Computed values

HSE06 run on Sc2Se3 (scandium(III) selenide) (Fddd, orthorhombic), Li at an interstitial site (Li_i) finished: transition level above valence band (+1/0) = 1.44 eV, transition level below conduction band (+1/0) = 0.02 eV
r²SCAN run on MgPd2Cu (Fm-3m, cubic), (111) facet, outermost layer a half layer of Mg, subsurface Pd finished: surface energy = 1.71 J/m2
HSE06 run on SrLaAuTe2S (Cmcm, orthorhombic), (100) facet, outermost layer SrLaAuTe2S, subsurface SrLaAuTe2S, from the bulk band edges finished: ionization energy = 4.58 eV
r²SCAN run on CaCuIn2 (Cmcm), (010) surface, ending in Ca over 2 In finished: surface energy = 0.70 J/m2
r²SCAN run on 2H-tungsten disulfide, missing W atom (v_W) (remark: v_W(-3) may not be converged) finished: transition level above valence band (-2/-3) = 1.19 eV
r2SCAN+rVV10 run on IrBi2 (C2/m, monoclinic) finished: exfoliation energy = 40.1 meV/Å², exfoliation energy = 164 meV/atom, layer states at Fermi level = 0.49 per eV per atom, layer work function = 3.90 eV, layer thickness between outermost nuclei = 3.93 Å
r2SCAN with HSE06 band edges run on perovskite calcium zirconium sulfide (Pnma, orthorhombic), Zr on the Ca site (Zr_Ca) (remark: further charges may be stable) finished: transition level above valence band (+2/+1) = 1.92 eV, transition level below conduction band (+2/+1) = 0.10 eV
r2SCAN with HSE06 band edges run on MgAl2TiO6 (R3), Sc on Mg's site (remark: further charges may be stable) finished: transition level above valence band (+1/0) = 4.04 eV, transition level below conduction band (+1/0) = 1.20 eV
r²SCAN run on beta-Ga2O3 (C2/m), In on Ga's site next to interstitial O finished: transition level above valence band (+1/0) = 0.60 eV, transition level above valence band (0/-2) = 2.15 eV
r2SCAN with HSE06 band edges run on TiO2-II (Pbcn), Ti vacancy finished: transition level above valence band (+2/+1) = 0.54 eV, transition level below conduction band (+2/+1) = 3.66 eV, transition level above valence band (+1/-4) = 1.44 eV, transition level below conduction band (+1/-4) = 2.76 eV
r2SCAN+rVV10 run on Ga7Te10 (R32, rhombohedral), (01-12) facet, outermost layer 2 Te, subsurface 2 Ga, from the bulk band edges finished: ionization energy = 5.29 eV
r2SCAN with HSE06 band edges run on GaAs (gallium arsenide), P-for-Ga substitution (P_Ga) finished: transition level above valence band (+2/+1) = 0.49 eV, transition level below conduction band (+2/+1) = 0.86 eV, transition level above valence band (+1/0) = 0.85 eV, transition level below conduction band (+1/0) = 0.50 eV